compound; symmetry; theory; result
Ba2CeTiO6; C2/m; r²SCAN; "barium electric field gradient (Vzz) -0.68 ×10²¹ V/m²; Ba-site field-gradient asymmetry parameter 0.63; magnitude of the Ba quadrupole coupling constant 3.87 MHz; highest nuclear quadrupole resonance frequency of barium 2.06 MHz; cerium electric field gradient (Vzz) 0.50 ×10²¹ V/m²; Ce-site field-gradient asymmetry parameter 0.92"
V5Co; Cmmm; r²SCAN; DOS(EF) 0.90 per eV per atom
RbTl2GeS3; C2/m, monoclinic; r²SCAN+rVV10; "mh* (5° from c*) 0.72 m0; hole mass along the b-axis 3.1 m0; hole band mass in a direction inclined at 5° to [100] 6.4 m0"
NdPS; Pnma, orthorhombic; r²SCAN; "dNN(P–P) 2.24 Å; shortest Nd–S distance 2.83 Å"
EuFeOSe; P4/nmm, tetragonal; r²SCAN; "shortest Eu–O distance 2.28 Å; shortest Fe–Se distance 2.53 Å"
TlAgMnBr5; C2/c, monoclinic; r²SCAN+U+rVV10; DOS(EF) 0.28 per eV per atom
alpha-lithium praseodymium tungstate; -; r²SCAN; "modulus of rigidity 40.6 GPa; modulus of elasticity in tension 105 GPa; ν 0.29; crystal density 6.76 g/cm³; bulk modulus of elasticity 79.2 GPa; elastic anisotropy (universal index) 0.61"
BaSr2MnBr8; P2/m; HSE; theoretical smallest direct gap 4.78 eV
K2LaSbTe4; P2/m; HSE; "theoretical smallest direct gap 1.88 eV; theoretical E_gap with SO coupling 1.55 eV; theoretical direct band gap with SOC 1.67 eV"
Fr2NaFeF6; Fm-3m, cubic; r²SCAN+U; theoretical energy band gap 4.0 eV
Sc4Mg5; I4/mmm, tetragonal; r²SCAN; "scandium electric field gradient (Vzz) 1.41 ×10²¹ V/m²; Sc-site field-gradient asymmetry parameter 0.64; magnitude of the Sc quadrupole coupling constant 7.48 MHz; highest nuclear quadrupole resonance frequency of scandium 1.53 MHz"
Pb4LaSb3O13; R3m; r²SCAN; "2p orbital population per O atom (occupied states) 5.0; occupied O 2p band center relative to the valence band maximum -2.34 eV"
C22H30O4S2Si2; P-1, triclinic; r²SCAN+rVV10; ΔEf -0.1 eV per atom
Cs2KAg2Br7; I4/mmm, tetragonal; HSE; theoretical energy band gap 0.0 eV
Tl2CeNpO6; Fm-3m, cubic; r²SCAN+U; ΔEf -2.5 eV per atom
In4As3S; I-42m, tetragonal; r²SCAN+rVV10; worst-axis resistivity scaling figure of merit ρ0 × λ 35.1 ×10⁻¹⁶ Ω m²